First-principles data

Boltzmann equation in the hybrid HSE06, with Zn's mass set to 24.3 predicts that chalcopyrite ZnGeAs2 (I-42d) (temperature: 300, mass of: Zn, mass: 24.3) has an average lattice thermal conductivity at 300 K from the Boltzmann transport equation (HSE06, mass of one element changed) of 29.92 W/m-K, a lattice thermal conductivity along the most conductive direction at 300 K from the Boltzmann transport equation (HSE06, atomic mass of one element changed) of 31.46 W/m-K, a HSE06 Boltzmann-transport lattice thermal conductivity κ_l along the poorest-conducting direction at 300 K after mass substitution on one element of 29.15 W/m-K, a κ_L,max/κ_L,min at 300 K (HSE06 phonon BTE, mass of one element altered) of 1.08, an isotopically pure κ_lat at 300 K (orientational average, phonon BTE, HSE06, mass substitution on one element) of 30.75 W/m-K and an average fractional linewidth Γ/ω at T = 300 K from the HSE06 phonon BTE with a fictitious mass for one atomic species of 0.48 %.